First-principles data

- Rb2TeBrCl5 (#8): r2SCAN+D3(BJ)-ATM (remark: doubtful: it includes the strain energy of another functional's geometry) Rb2TeBr6–Rb2TeCl6 mixing energy (I4/m endmembers as reference) 3.559 meV atom⁻¹